First-principles data

| Formula | Space group | Case | Theory | Remark | E$_f$ [eV] |
|---|---|---|---|---|---|
| monoclinic Si$_5$C$_7$ | Pm, monoclinic | $\mathrm{V_{Si}}^{0}$ (site 4 of 5), Si-rich case, periodic cell with 24 atoms | r2SCAN+D4 | - | 3.11 |
| trigonal Hf$_3$IrAu$_2$Al$_3$ | P31m, trigonal | $\mathrm{V_{Au}}^{0}$, 27-atom supercell, elemental reference states | r2SCAN+SOC | doubtful: it includes the strain energy of another functional's geometry | 3.42 |